| Formula | Space group | System | Method | Remark | Result |
|---|---|---|---|---|---|
| trigonal RhKRb2Cl6 | No. 164 | - | rev-vdW-DF2 | - | K0 11 GPa |
| CsCl-type InRh | - | - | DFT (PBEsol) | - | density of states N(E) averaged over approximately EF ± 0.4 eV 0.505 states/eV per atom |
| Sc6RuTe2 | P31m | - | r2SCAN meta-GGA | - | density of states N(E) averaged over approximately EF ± 0.4 eV 0.896 states/eV per atom |
| tetragonal Ru4GeSi3 | No. 123 | Ga-for-Ge substitution (Ga_{Ge}), 1 in 4 | HSE06 hybrid DFT | doubtful | substitutional energy -0.6 eV |